Calculated properties

crystal	space group	case	method	remark	result	observed
Y3CF5	#189	-	DFT-PBEsol	-	ΔE_f -2.88 eV per atom	-
NbSeTe	#164	-	PBE+D3(BJ)	-	theoretical density 7.087 g/cc; nearest-neighbor distance averaged over all atoms 2.657 angstrom; length of lattice vector a 3.532 angstrom; c lattice constant 12.99 angstrom; mean distance between the niobium site and the 6 closest atoms 2.693 angstrom	-
Rb2TaNbO6	#225	-	DFT (LDA)	doubtful: it includes the strain energy of another functional's geometry	ΔE_f -2.90 eV per atom	-
wurtzite AlP	P63mc	+2% uniaxial strain along [11-20]	DFT-PBEsol	without LO-TO splitting	ω_max(Γ) 428 cm-1	-
Ba3TiO5	#140	+0.5% biaxial strain in the (110) plane	PET-OMAD-S+D3(BJ) (machine-learned potential)	-	atomic volume 16.8 Å³/atom	-
Zr2Se3S3	-	sheet, -2% biaxial strain in its plane	DFT-PBE	doubtful	E_vac − E_F 4.86 eV	-
β-lithium orthovanadate	-	-	DFT-PBE	doubtful	conduction-band effective mass 7.36 mₑ	-
CeHgSn	#186	-	DFT-r2SCAN	-	total magnetic moment per atom 0.46 Bohr magnetons per atom	-
Co (cobalt)	#225	-1% uniaxial strain along [110]	PW91	-	total magnetic moment per atom 1.61 Bohr magnetons per atom	unstrained Co (close-packed cubic, Fm-3m): saturation moment per atom = 1.7 μB
YCuCoP2	#119	-4.5% uniaxial strain along [001], other dimensions held	DFT (LDA)	-	N(E) within ~0.2 eV of E_F 0.334 states/eV per atom; E_strain 25.77 meV atom⁻¹; uniaxial tensile stress (negative in compression) -14.16 GPa	-
Nb2IrCo	P4/mmm	-	DFT-PBE	-	N(E) within ~0.4 eV of E_F 1.018 states/eV per atom	-
SnSi4C5	#160	-	LAK	-	conduction-band effective mass 0.39 mₑ	-